Simulation summary

crystal, system, method, remark, segregation energy from a substitutional site in bulk Mo (negative if bound) [eV]
indium at the [1-10] tilt Σ3 (111) symmetric coincidence-site-lattice grain boundary in BCC Mo, "substituting for Mo 2.9 Å from the boundary plane, one solute atom per 0.69 nm²", r2SCAN, this method missed its lab check, -0.02